DFT results

Sr4CuAg3Zn2 (space group Cm) was studied in r²SCAN, where its a-axis lattice constant equals 7.644 angstrom, its unit-cell parameter b equals 9.652 angstrom, its cell length c equals 7.623 angstrom, its ρ equals 5.406 g cm⁻³, its ⟨d_NN⟩ equals 2.841 angstrom and its conventional unit cell angle β equals 108.5 degrees.

Na₂LiSbTe₄ (space group I4̄) was studied in r²SCAN (remark: doubtful: it relaxed to a cell whose proportions differ from the given one's by over 8%), where its ΔH_f equals -0.63 eV/atom.

Within r²SCAN+rVV10, Ge₄SiC₅ (space group R3m) is found to have an electronic DOS in a window of about ±0.2 eV centered on the Fermi energy of 0.149 states/eV per atom.

phosphorus(III) fluoride (PF₃) (space group Ama2) was studied in r²SCAN+D3(BJ) (remark: doubtful), where its directional harmonic mean hole mass ⟨1/m_h*⟩⁻¹ equals 5.624 m0.

Within GGA-PBEsol, Sb₂GaP₂As (space group I4mm) is found to have an average volume per atom of 21.4 Å³/atom.

Within MN12-L, cesium hexafluoroiodate(V) (CsIF₆) (space group R3̄m) is found to have a calculated VBM–CBM gap of 4.33 eV.

Mg6S4SeTe (space group Cm) was studied in DFT-LDA (remark: doubtful), where its directional harmonic mean hole mass ⟨1/m_h*⟩⁻¹ equals 0.535 m0.

Within r²SCAN+rVV10, YInTi₂O₇ (yttrium indium titanium oxide) (space group Imma) is found to have an effective mass of electrons of 0.43 m0.

ScHI₂ (space group R3m) was studied in rVV10, where its effective mass of electrons equals 1.05 m0.

the Au-Zn compound Au₅Zn₃ (space group P4/mmm) was studied in MACE-MPA-0 (machine-learned potential) (remark: without LO-TO splitting), where its highest optical phonon frequency at Γ equals 141 cm-1.

BaAuSeF (space group P4/nmm) was studied in r²SCAN, where its average volume per atom equals 22.1 Å³/atom.

Mo₂Re₂S₇Te (space group Pm) was studied in rev-vdW-DF2 (remark: doubtful: it includes the strain energy of another functional's geometry), where its ΔH_f equals -0.63 eV/atom.

Within rVV10, ZrTi₃Se₈ (zirconium titanium selenide) (space group R3̄m) is found to have a bulk modulus K of 34 GPa.

Hf₂Ir₂Co₂InPb (space group P4̄m2) was studied in r²SCAN, where its ΔH_f equals -0.46 eV/atom.

Within r²SCAN, CuCrSnSe₄ (copper chromium tin selenide) (space group Imma) is found to have a ΔH_f of -0.57 eV/atom.

Ga3AlPAs3 (space group P3m1) was studied in PET-OMat-S (machine-learned potential), where its c44 equals 34.08 GPa, its Poisson's ratio ν_H in the Hill approximation equals 0.241, its Vickers hardness H_V from an empirical formula equals 6.123 GPa, its polycrystalline longitudinal sound velocity equals 5.171 km/s, its speed of sound (shear waves, polycrystal) equals 3.022 km/s and its Debye temperature from elastic constants equals 350.9 K.

Pd₂BiTe (palladium bismuth telluride) (space group P6̄m2) (-2.4% uniaxial strain along [1-100]) was studied in PBEsol+DMFT, where its calculated VBM–CBM gap equals 0.00 eV.

Within GGA-PBEsol, the La-Ag-Pb compound LaAgPb (space group P6₃mc) is found to have an average volume per atom of 26.5 Å³/atom.

the Pd-Ni compound Pd₅Ni₄ (space group Immm) (spins ferromagnetic) was studied in rMS-RPBEl, where its electronic DOS in a window of about ±0.4 eV centered on the Fermi energy equals 0.900 states/eV per atom, its spin polarisation of the electronic states near the Fermi level equals -60.43 % and its max. atomic spin moment m_s equals 1.015 μB.

Within HISS, the Ta-Ni-Al-In compound Ta₂Ni₂AlIn (space group P4̄m2) (remark: doubtful) is found to have an effective mass of electrons of 0.15 m0.

the Ba-Mg compound Ba₅Mg (space group C2/m) was studied in HISS, where its calculated VBM–CBM gap equals 0.00 eV.

As₄Se₂S₃ (space group C2/c) (-1.2% uniaxial strain along [100]) was studied in rev-vdW-DF2, where its average volume per atom equals 24.9 Å³/atom.

CuPtO3 (space group Cmmm) was studied in MACE-MPA-0 (machine-learned potential), where its G_Hill equals 39.79 GPa, its Hill-averaged Young's modulus equals 109.1 GPa, its Poisson's ratio ν_H in the Hill approximation equals 0.371, its polycrystalline longitudinal sound velocity equals 4.598 km/s, its speed of sound (shear waves, polycrystal) equals 2.084 km/s and its Debye temperature from elastic constants equals 313.5 K.

Within DFT-LDA, C₄H₄I₂ (space group P1̄) is found to have an effective mass of electrons of 1.83 m0.